crystal  system  method  remark  result
reaction Mo((CH3)3CN)2(N(CH3)2)2* → Mo((CH3)3CN)2(N(CH3)2)* + N(CH3)2* on Mo(110) precovered with 9.1 O per nm²  surface cell area 1.75 nm²  harmonic transition-state theory on RPBE//rev-vdW-DF2  the layer rearranges into a higher form than its reference, and a lower one may exist; the saddle has no imaginary mode on a rigid slab; may be too fast, as any rise to the separated fragments isn't counted; the reactant is unbound in this method, so this means little  log₁₀ of the forward rate constant kf (s⁻¹) at 200 °C 13.0; log₁₀ of the forward rate constant kf (s⁻¹) at 300 °C 13.1; log₁₀ of the forward rate constant kf (s⁻¹) at 400 °C 13.1
reaction Al(CH3)2* + CuCl* → Al(CH3)2Cl* + Cu* on the Al-terminated θ-CuAl2(001) surface  -  harmonic transition-state theory on rev-vdW-DF2  this method missed its lab check on barriers; the saddle is only one stage's, and another may be higher; a lower minimum lies just before the saddle; DFT didn't follow the whole path  log₁₀(k1/s⁻¹), forward step, per site with θ = 1 for each adsorbed reactant, T = 200 °C 13.0; log₁₀(k1/s⁻¹), forward step, per site with θ = 1 for each adsorbed reactant, T = 300 °C 13.1; log₁₀(k1/s⁻¹), forward step, per site with θ = 1 for each adsorbed reactant, T = 400 °C 13.1
decomposition step of surface-bound cyclic CCCH2CHCHCCHCH to cyclic CCCH2CHCCCHCH plus adsorbed H on Al/Ir-terminated IrAl(110)  -  harmonic transition-state theory on RPBE//rev-vdW-DF2  -  log₁₀ of the forward rate constant kf (s⁻¹) at 200 °C 2.8; log₁₀ of the forward rate constant kf (s⁻¹) at 300 °C 4.7; log₁₀ of the forward rate constant kf (s⁻¹) at 400 °C 6.0; log10 kb (s⁻¹ per site, unit coverages) at 300 °C 1.9
SiN(C(CH3)(NCH3))(CH3)* → Me-amd* + Si* on Ir(111)  Me-amd: N,N'-dimethylacetamidinate  harmonic transition-state theory on RPBE//rev-vdW-DF2  -  log₁₀ of the forward rate constant kf (s⁻¹) at 200 °C 7.3; log₁₀ of the forward rate constant kf (s⁻¹) at 300 °C 8.2; log₁₀ of the forward rate constant kf (s⁻¹) at 400 °C 8.9; log10 kb (s⁻¹ per site, unit coverages) at 300 °C 7.6
surface reaction CoO(CH2CHCH2)_ads → Co(CH2CHCH2)_ads + O_ads on single-crystal Co(0001)  -  harmonic transition-state theory on optB88-vdW//rev-vdW-DF2  the same calculation in rev-vdW-DF2 missed its lab check on barriers  log₁₀ of the forward rate constant kf (s⁻¹) at 200 °C 8.9; log₁₀ of the forward rate constant kf (s⁻¹) at 300 °C 9.6; log₁₀ of the forward rate constant kf (s⁻¹) at 400 °C 10.0; log10 kb (s⁻¹ per site, unit coverages) at 300 °C 11.0
CH3NH2* dissociation to CH2NH2* + H* over the hexagonal MoSi2(10-11) surface with Si termination  -  harmonic transition-state theory on rev-vdW-DF2  this method missed its lab check on barriers  log₁₀ of the forward rate constant kf (s⁻¹) at 200 °C -2.1; log₁₀ of the forward rate constant kf (s⁻¹) at 300 °C 0.4; log₁₀ of the forward rate constant kf (s⁻¹) at 400 °C 2.1; log10 of the probability of reaction per surface impingement from the gas at 300 °C -6.1
Langmuir–Hinshelwood step cyclo[C(CHC)CHCHCHCH](a) + O(a) → cyclo[C(CHC)CCHCHCH](a) + OH(a) over Ru(0001)  -  harmonic transition-state theory on RPBE//rev-vdW-DF2  -  log₁₀(k1/s⁻¹), forward step, per site with θ = 1 for each adsorbed reactant, T = 200 °C -6.3; log₁₀(k1/s⁻¹), forward step, per site with θ = 1 for each adsorbed reactant, T = 300 °C -3.0; log₁₀(k1/s⁻¹), forward step, per site with θ = 1 for each adsorbed reactant, T = 400 °C -0.6; log10 kb (s⁻¹ per site, unit coverages) at 300 °C 7.8
reaction Rh(acac)3* → Rh(acac)2* + acac* on Rh(111) precovered with 3.8 NH per nm²  1.57 nm² cell, acac: acetylacetonate  harmonic transition-state theory on RPBE//rev-vdW-DF2  only an estimate, as no saddle converged; may be too fast, as any rise to the separated fragments isn't counted; the reactant is unbound in this method, so this means little  log₁₀ of the forward rate constant kf (s⁻¹) at 200 °C 3.3; log₁₀ of the forward rate constant kf (s⁻¹) at 300 °C 5.1; log₁₀ of the forward rate constant kf (s⁻¹) at 400 °C 6.3
surface reaction CH3N_ads → CH3_ads + N_ads on single-crystal Cu(111)  -  harmonic transition-state theory on rev-vdW-DF2  this method missed its lab check on barriers  log₁₀ of the forward rate constant kf (s⁻¹) at 200 °C -8.8; log₁₀ of the forward rate constant kf (s⁻¹) at 300 °C -4.9; log₁₀ of the forward rate constant kf (s⁻¹) at 400 °C -2.2; log10 kb (s⁻¹ per site, unit coverages) at 300 °C 6.6
the reaction CH3CH2CHCH* → CH3CHCHCH* + H* on Si-terminated PtSi(011) (axes b < a < c)  -  harmonic transition-state theory on r²SCAN+rVV10//rev-vdW-DF2  the same calculation in rev-vdW-DF2 missed its lab check on barriers  log₁₀ of the forward rate constant kf (s⁻¹) at 200 °C 6.4; log₁₀ of the forward rate constant kf (s⁻¹) at 300 °C 7.5; log₁₀ of the forward rate constant kf (s⁻¹) at 400 °C 8.2; log10 kb (s⁻¹ per site, unit coverages) at 300 °C -0.3
the reaction SiHOCH(CH2N(CH3)2)(CH3)* → dmap* + SiH* on Si-terminated NiSi2(111)  dmap: 1-dimethylamino-2-propoxide  harmonic transition-state theory on rev-vdW-DF2  this method missed its lab check on barriers  log₁₀ of the forward rate constant kf (s⁻¹) at 200 °C 10.8; log₁₀ of the forward rate constant kf (s⁻¹) at 300 °C 11.1; log₁₀ of the forward rate constant kf (s⁻¹) at 400 °C 11.3; log10 kb (s⁻¹ per site, unit coverages) at 300 °C 7.1
surface reaction CH3CH2C(O)CHCHCHCH_ads → CH3CHC(O)CHCHCHCH_ads + H_ads on single-crystal Ni(111)  -  harmonic transition-state theory on optB88-vdW//rev-vdW-DF2  the same calculation in rev-vdW-DF2 missed its lab check on barriers  log₁₀ of the forward rate constant kf (s⁻¹) at 200 °C 8.8; log₁₀ of the forward rate constant kf (s⁻¹) at 300 °C 9.5; log₁₀ of the forward rate constant kf (s⁻¹) at 400 °C 10.0